- Fe4Pt3Pd2 in C2/m, monoclinic, (001)-oriented surface, 7.7-Å-thick slab: r²SCAN+SOC work function φ 4.8 eV
- CdHgSSe in Pmn21, orthorhombic, (100)-oriented surface, 8.5-Å-thick slab: HISS computed E_g^dir 2.379 eV
- Zr6SnBi2 in P-62m, (10-10) surface, 13.3 Å film: DFT (PBEsol) work function φ 3.7 eV
- CsRbCd2P2 in P-3m1, (11-20) surface, 11.0 Å film: mBEEF E_vac − E_CBM 2.6 eV